{"formula": "Ca2NiPd3Ga4", "sg": "P-4m2, #115", "xc": "r2SCAN", "mean net atomic charge of Ca from Bader analysis [e]": 1.44, "mean net atomic charge of Ni from Bader analysis [e]": -0.37, "mean net atomic charge of Pd from Bader analysis [e]": -1.03, "mean net atomic charge of Ga from Bader analysis [e]": 0.15}
{"formula": "FeSn3Se", "sg": "Pm-3m, #221", "xc": "r2SCAN", "mean net atomic charge of Fe from Bader analysis [e]": -0.48, "mean net atomic charge of Sn from Bader analysis [e]": 0.51, "mean net atomic charge of Se from Bader analysis [e]": -1.05}
{"formula": "TlBeB3O6", "sg": "Pna21, #33", "xc": "r2SCAN", "mean net atomic charge of Tl from Bader analysis [e]": 0.81, "mean net atomic charge of Be from Bader analysis [e]": 1.76, "mean net atomic charge of B from Bader analysis [e]": 2.43, "mean net atomic charge of O from Bader analysis [e]": -1.64}
{"formula": "VCrAl", "sg": "I4mm, #107", "xc": "r2SCAN", "mean net atomic charge of V from Bader analysis [e]": 0.29, "mean net atomic charge of Cr from Bader analysis [e]": -0.51, "mean net atomic charge of Al from Bader analysis [e]": 0.22}
{"formula": "BaCa2V2O8", "sg": "R-3m, #166", "xc": "r2SCAN", "mean net atomic charge of Ba from Bader analysis [e]": 1.62, "mean net atomic charge of Ca from Bader analysis [e]": 1.66, "mean net atomic charge of V from Bader analysis [e]": 2.23, "mean net atomic charge of O from Bader analysis [e]": -1.17}
{"formula": "ZrPdSi", "sg": "P21/m, #11", "xc": "r2SCAN", "mean net atomic charge of Zr from Bader analysis [e]": 1.61, "mean net atomic charge of Pd from Bader analysis [e]": -0.95, "mean net atomic charge of Si from Bader analysis [e]": -0.66}
{"formula": "NaTiVF6", "sg": "C2/c, #15", "xc": "r²SCAN+U", "mean net atomic charge of Na from Bader analysis [e]": 0.92, "mean net atomic charge of Ti from Bader analysis [e]": 2.20, "mean net atomic charge of V from Bader analysis [e]": 1.62, "mean net atomic charge of F from Bader analysis [e]": -0.79}
{"formula": "ordered CuTe0.25Se0.25S0.5", "sg": "I-4, #82", "xc": "r2SCAN", "mean net atomic charge of Cu from Bader analysis [e]": 0.50, "mean net atomic charge of Te from Bader analysis [e]": -0.05, "mean net atomic charge of Se from Bader analysis [e]": -0.53, "mean net atomic charge of S from Bader analysis [e]": -0.72}
{"formula": "Zr2Ir2BiSb", "sg": "Pm, #6", "xc": "r2SCAN", "mean net atomic charge of Zr from Bader analysis [e]": 1.70, "mean net atomic charge of Ir from Bader analysis [e]": -1.68, "mean net atomic charge of Bi from Bader analysis [e]": -0.04, "mean net atomic charge of Sb from Bader analysis [e]": 0.00}
{"formula": "CoSn2", "sg": "Fm-3m, #225", "xc": "r2SCAN", "mean net atomic charge of Co from Bader analysis [e]": -0.53, "mean net atomic charge of Sn from Bader analysis [e]": 0.27}
{"formula": "Na3UNp2N6", "sg": "C2/m", "xc": "r2SCAN", "mean net atomic charge of Na from Bader analysis [e]": 0.84, "mean net atomic charge of U from Bader analysis [e]": 2.44, "mean net atomic charge of Np from Bader analysis [e]": 2.17, "mean net atomic charge of N from Bader analysis [e]": -1.55}
{"formula": "Tl2GaF5", "sg": "Cmcm", "xc": "r2SCAN", "mean net atomic charge of Tl from Bader analysis [e]": 0.89, "mean net atomic charge of Ga from Bader analysis [e]": 2.18, "mean net atomic charge of F from Bader analysis [e]": -0.79}
{"formula": "Ba3Sn2S7", "sg": "P21/c, #14", "xc": "r²SCAN+rVV10", "mean net atomic charge of Ba from Bader analysis [e]": 1.52, "mean net atomic charge of Sn from Bader analysis [e]": 1.57, "mean net atomic charge of S from Bader analysis [e]": -1.10}
{"formula": "Fe6Ga2C", "sg": "P4/mmm, #123", "xc": "r2SCAN", "mean net atomic charge of Fe from Bader analysis [e]": 0.25, "mean net atomic charge of Ga from Bader analysis [e]": -0.04, "mean net atomic charge of C from Bader analysis [e]": -1.43}
{"formula": "Ca2Pt7CuP3", "sg": "I-4m2, #119", "xc": "r2SCAN", "mean net atomic charge of Ca from Bader analysis [e]": 1.44, "mean net atomic charge of Pt from Bader analysis [e]": -0.45, "mean net atomic charge of Cu from Bader analysis [e]": 0.47, "mean net atomic charge of P from Bader analysis [e]": -0.06}
{"formula": "Ca2ScGaO", "sg": "P4/mmm", "xc": "r2SCAN", "mean net atomic charge of Ca from Bader analysis [e]": 1.30, "mean net atomic charge of Sc from Bader analysis [e]": 1.37, "mean net atomic charge of Ga from Bader analysis [e]": -2.43, "mean net atomic charge of O from Bader analysis [e]": -1.55}